Simulation summary

crystal & space group & system & theory & remark & E_form [eV] \\
\hline
Ti2Si & P31m & neutral Si vacancy (site 2 of 2), 27-atom cell, Si-rich & HSE06 hybrid DFT & doubtful: it includes the strain energy of another functional's geometry & 4.01 \\
YGaGe (yttrium gallium germanide) & P3m1, trigonal & neutral missing Ge atom (V_Ge), 24-atom cell, chemical potentials of the pure elements & LAK & doubtful: it includes the strain energy of another functional's geometry & 0.03 \\